{"compound": "Sc₄Ti₃O₁₂ (scandium titanium oxide)", "space_group": "P1̄, no. 2", "method": "DFT-r2SCAN", "lattice thermal conductivity in its best direction at 300 K by the Boltzmann equation in r2SCAN [W/(m K)]": 3.96}
{"compound": "CsAg₃Te₃ (cesium silver telluride)", "space_group": "C2/m, no. 12", "system": "(001) facet", "method": "DFT-r2SCAN", "ionization potential [eV]": 3.71}
{"compound": "cubic spinel ZnAl₂S₄", "method": "DFT-r2SCAN", "net magnetic moment [μB per atom]": 0.00}
{"compound": "AgPtPS2", "space_group": "Cmc21", "method": "HSE06+D3", "theoretical band gap [eV]": 0.99}
{"compound": "Y-Ni-Cu compound YNi₄Cu₈", "space_group": "I4/mmm, no. 139", "system": "(101) facet, spin-paired calculation", "method": "DFT-r2SCAN", "surface energy [J/m²]": 1.80}
{"compound": "AgCuCdGeSe₄", "space_group": "I4̄, no. 82", "system": "(001) facet", "method": "DFT-r2SCAN", "surface energy [J/m²]": 0.42}
{"compound": "LuWO₄ (lutetium tungsten oxide)", "space_group": "P2/c, no. 13", "method": "r2SCAN+U", "free path beyond which half of the heat is carried at 300 K by the Boltzmann equation in r2SCAN+U [nm]": 34.6, "share of the heat-carrying phonons' scattering that is by four-phonon collisions at 300 K by the Boltzmann equation in r2SCAN+U [%]": 4.3, "share of the lattice thermal conductivity in r2SCAN+U at 300 K that is left in grains of 50 nm [%]": 57.1}
{"compound": "ScCu2", "space_group": "I4/mmm", "method": "DFT-r2SCAN", "product of λ and the phonons' mean square energy in r2SCAN, with any correction for spin-orbit coupling [meV²]": 91, "logarithmic mean energy of the phonons that couple [meV]": 14.8}
{"compound": "Tb5AgTl4", "space_group": "P4/mmm", "system": "(110) surface", "method": "DFT-r2SCAN", "surface energy [J/m²]": 0.90}
{"compound": "stannite-type Cu₂MgSnS₄", "method": "HSE06 with spin-orbit coupling where it matters, over all directions", "mean electron effective mass [electron masses]": 0.23}
{"compound": "Na₃Mg₂SbO₆", "space_group": "C2/m, no. 12", "method": "r2SCAN+rVV10", "shear modulus [GPa]": 79, "Young's modulus [GPa]": 192}
{"compound": "CaSb₄Te₇", "space_group": "P3̄m1, no. 164", "system": "start: r²SCAN", "method": "G₀W₀@r2SCAN", "least direct gap by G0W0 from r2SCAN [eV]": 0.65, "excess of the least direct gap over the band gap by G0W0 from r2SCAN [eV]": 0.00}
{"compound": "CaLaMgTaO6", "space_group": "P21", "system": "(11-2) surface", "method": "DFT-r2SCAN", "surface energy [J/m²]": 1.44}
{"compound": "MnRhSi (manganese rhodium silicide)", "space_group": "Pnma, no. 62", "method": "r2SCAN, from the optical spectrum", "plasma energy of the free electrons [eV]": 3.27}
{"compound": "Nb-Al-Sn compound Nb₅AlSn₂", "space_group": "I4/mcm, no. 140", "system": "(001) facet", "method": "DFT-r2SCAN", "work function [eV]": 3.85}
{"compound": "MoAlSi (molybdenum aluminum silicide)", "space_group": "P3₂12, no. 153", "method": "r2SCAN with the coupling to phonons", "Sommerfeld coefficient γ in r2SCAN, with any correction for spin-orbit coupling [mJ/(mol K²)]": 5.79}
{"compound": "CdIn₂SnAs₄ (cadmium indium tin arsenide)", "space_group": "I4̄2m, no. 121", "method": "HSE06+D3", "volume [Å³ per atom]": 27.2}
{"compound": "MgTiV(PO₄)₃", "space_group": "R3c, no. 161", "method": "r2SCAN+U", "remark": "the magnetic order is undecided", "largest atomic moment [μB]": 1.49, "magnetisation [T]": 0.11, "lead of parallel spins over the best other order [meV per magnetic atom]": 0.0}
{"compound": "GaCr₄S₈ (gallium chromium sulfide)", "space_group": "F4̄3m, no. 216", "method": "time-dependent r2SCAN", "main peak of electron energy loss by TDDFT [eV]": 21.7}
{"compound": "Hf4BN3", "space_group": "C2/m", "system": "(101) surface", "method": "DFT-r2SCAN", "surface energy [J/m²]": 1.69}
{"compound": "Zr4GaC3", "space_group": "P63/mmc", "method": "G₀W₀@r2SCAN", "lifetime of electrons at 2 eV by G0W0 [fs]": 11.1, "inelastic mean free path of electrons at 2 eV by G0W0 [nm]": 4.3, "inelastic mean free path of electrons at 5 eV by G0W0 [nm]": 0.9, "lifetime of holes at 2 eV by G0W0 [fs]": 15.0, "inelastic mean free path of holes at 2 eV by G0W0 [nm]": 4.1}
{"compound": "La-Ru-Ag compound La₃RuAg", "space_group": "Cmcm, no. 63", "method": "r2SCAN+rVV10", "density [g/cm³]": 7.17, "energy above competing phases [meV/atom]": 24, "cohesive energy [eV/atom]": 4.77, "states at Fermi level [per eV per atom]": 0.74}
{"compound": "AgPt₂Se₄ (silver platinum selenide)", "space_group": "P2/m, no. 10", "method": "r2SCAN+rVV10 with the gap of HSE06, with independent particles", "highest principal refractive index at 1550 nm": 4.32}
{"compound": "MgSn₂As₂ (magnesium tin arsenide)", "space_group": "Cmc2₁, no. 36", "system": "(010) facet", "method": "r2SCAN+rVV10", "surface energy [J/m²]": 0.69}
{"compound": "PdSO₄", "space_group": "P4₂/m, no. 84", "method": "DFT-r2SCAN", "shear modulus [GPa]": 16, "Young's modulus [GPa]": 41}
{"compound": "Ag₂GaBSe₄", "space_group": "I4̄, no. 82", "method": "r2SCAN+rVV10", "net magnetic moment [μB per atom]": 0.00}
{"compound": "Y8C3N", "space_group": "R-3m", "method": "r2SCAN+rVV10", "volume [Å³ per atom]": 22.3}
{"compound": "Zr-Ta-Al compound ZrTa₂Al₄", "space_group": "I4/mmm, no. 139", "method": "DFT-r2SCAN", "volume [Å³ per atom]": 17.4}
{"compound": "Cu₂HgSiTe₂Se₂", "space_group": "C2, no. 5", "method": "r2SCAN+rVV10", "formation energy [eV per atom]": -0.22}
{"compound": "YTaN₂ (yttrium tantalum nitride)", "space_group": "Pnma, no. 62", "method": "DFT-r2SCAN", "resistivity at 300 K [μΩ cm]": 66.2}
{"compound": "Ba₃Ge₂N₂", "space_group": "P2₁/m, no. 11", "system": "(301̄) facet", "method": "r2SCAN+rVV10", "work function [eV]": 2.59}
{"compound": "ZrSeS", "space_group": "P3m1, no. 156", "method": "r2SCAN+D4", "lattice thermal conductivity in r2SCAN with dispersion forces at 300 K in the best direction [W/(m K)]": 12.0}